ordered MoSi0.5Ge1.5 in Amm2, #38 was studied in r²SCAN, where its elastic Debye temperature equals 591.0 K.
ordered Hf0.5Zr0.5Ge in Pmc2_1, #26 ((2,2) superlattice) was studied in SevenNet-l3i5 (machine-learned potential), where its elastic Debye temperature equals 274.4 K.